NdTi₅Sb (R3m) was studied in r2SCAN meta-GGA (remark: 4f moments left out), where its net spin moment equals 0.03 Bohr magnetons per atom.
K₂Mn₇Fe₄O₂₀(OH)₂ (C2/m) was studied in r2SCAN+U, where its volume equals 10.2 Å3/atom.
Within r2SCAN meta-GGA, CuFe₅N₄ (Pmm2) is found to have a density ρ of 5.96 g cm⁻³, a decomposition energy (negative if stable) of 53 meV atom⁻¹, an atomization energy per atom of 4.71 eV per atom and a Fermi-level density of states of 0.28 per eV per atom.
NiIr₃Sb₁₂ (R3̄) was studied in r2SCAN meta-GGA, where its formation enthalpy equals -0.31 eV per atom.
Th₂Pt₂Cd (P4/mbm) was studied in r2SCAN meta-GGA, where its bulk elastic modulus equals 120 GPa.
Within r2SCAN+rVV10, Mg2NiP2 (P-3m1) is found to have a formation enthalpy of -0.58 eV per atom.
Ti₄Fe₃RuRh₃Sn₄ (P4̄3m) (double counting: fixed, bands: r2scan, kelvin: 600) was studied in r2SCAN+DMFT at 600 K with a fixed double counting, where its smaller of the magnetic-ion shares of the valence and conduction band edge states in DMFT, taken as 0 when no gap exists or a wide band sets it equals 0.00 %.
In experiments on Bi2O3 (P21/c), the cohesive energy is 1735.6 kJ/mol (298 K, enthalpy of atomisation at 298.15 K). In experiments on Bi2O3 (α, P21/c), the density is 9.2 g/cm³ (directly measured density). Bi₂O₃ (Pnma) (treated as non-magnetic) was studied in r2SCAN meta-GGA, where its density ρ equals 8.40 g cm⁻³ and its atomization energy per atom equals 3.84 eV per atom.
Within r2SCAN meta-GGA, SrAg2Bi4 (P-3m1) is found to have a formation enthalpy of -0.17 eV per atom.
Ti₃VMn₂C (Fd3̄m) was studied in r2SCAN meta-GGA, where its maximum phonon frequency ω_max at the Gamma point (no NAC) equals 570 cm⁻¹.
Ni2Sc2O5 (P-1) was studied in r2SCAN+U, where its volume equals 10.8 Å3/atom.
Within r2SCAN meta-GGA, Zn₅N₃ (P3̄m1) is found to have a volume of 13.1 Å3/atom.
Within r2SCAN+rVV10, CuMgNiCoSe₄ (P2₁/m) is found to have a density ρ of 6.14 g cm⁻³, a decomposition energy (negative if stable) of 83 meV atom⁻¹ and an atomization energy per atom of 3.87 eV per atom.
a Mn₃Zn₂Ga(101̄1) slab (P3̄m1) was studied in r2SCAN meta-GGA (remark: perhaps lowered by a distortion), where its γ_surf equals 1.45 J m⁻².
Within r2SCAN+rVV10, CuBiSb₂ (P3̄) is found to have a volume of 27.2 Å3/atom.
Within r2SCAN meta-GGA, LiCaFeN2 (P3m1) is found to have a shear modulus of elasticity of 84 GPa and a Young's modulus of 205 GPa.
Within r2SCAN meta-GGA, Mn₂NiAl₃ (P4/mmm) is found to have a maximum local moment m_max of 3.08 Bohr magnetons, a μ_0M of 0.00 T, an absolute DOS spin polarization at E_F of 0.00 % and an E(lowest non-FM order) − E(FM) of -21.6 meV per magnetic atom.
Mg₆Ti₈N₇ (P3̄m1) was studied in DFT (PBEsol), where its bulk elastic modulus equals 109 GPa.
NiFeO₂(OH)₂ (Cc) was studied in r2SCAN+U, where its formation enthalpy equals -1.23 eV per atom.
Within r2SCAN+U+rVV10, TiCO₃ (P3̄) is found to have a density ρ of 3.06 g cm⁻³, a decomposition energy (negative if stable) of 73 meV atom⁻¹ and a Fermi-level density of states of 0.03 per eV per atom.
InTaF₃ (Cmcm) was studied in r2SCAN meta-GGA (remark: the magnetic order is undecided), where its maximum local moment m_max equals 0.20 Bohr magnetons, its μ_0M equals 0.10 T and its absolute DOS spin polarization at E_F equals 45 %.
Within r2SCAN meta-GGA, MgSc₂S₄ (Imma) is found to have a formation enthalpy of -2.02 eV per atom.
Within HSE06 hybrid DFT, Cu₄Fe₂O₅ (C2) is found to have a maximum local moment m_max of 3.67 Bohr magnetons, a μ_0M of 0.00 T and an E(lowest non-FM order) − E(FM) of -280 meV per magnetic atom.
CuO (P4₂/m) was studied in HSE06 hybrid DFT, where its net spin moment equals 0.00 Bohr magnetons per atom.
Within r2SCAN+rVV10, B₃AsO₆ (R3) is found to have a computed VBM–CBM gap of 5.90 eV.
Sr₅VSb₄ (P1) was studied in r2SCAN meta-GGA, where its volume equals 33.7 Å3/atom.
Within r2SCAN meta-GGA, CaPb(CO3)2 (P-1) is found to have a volume of 13.2 Å3/atom.
Within r2SCAN meta-GGA, a BaNdV₂O₆(201) slab (P4/mmm) is found to have a WF of 2.85 eV.
Within HSE06+D3, FeSnSe3 (C222) is found to have a maximum local moment m_max of 3.43 Bohr magnetons, a μ_0M of 0.00 T and an E(lowest non-FM order) − E(FM) of -100 meV per magnetic atom.
a Be₃SiB₂(100) slab (P4₂/nmc) was studied in r2SCAN meta-GGA, where its γ_surf equals 1.86 J m⁻².
Within HSEsol, RbPaS₃ (Pm3̄m) is found to have a formation enthalpy of -1.73 eV per atom.
Within r2SCAN meta-GGA, Ni5AlP (P4/mmm) is found to have a volume of 11.2 Å3/atom.